Crystal, Symmetry, System, Method, Surface energy γ [J/m2]
SrIn2I8, C2/m, (021)-oriented surface, r2SCAN+rVV10, 0.16
V2ZnC, P63/mmc, (0001)-oriented surface, r2SCAN, 1.94